DFT results

At the DFT (r2SCAN) level, Al3PAs2 (space group I-4m2) shows a lowest optical phonon frequency at Γ (imaginary shown as negative) of 101.2 cm-1.
At the DFT-PBEsol level, Pt<sub>2</sub>Co<sub>9</sub>Fe (space group P3m1, trigonal) shows a lowest optical phonon frequency at Γ (imaginary shown as negative) of 19.54 cm-1.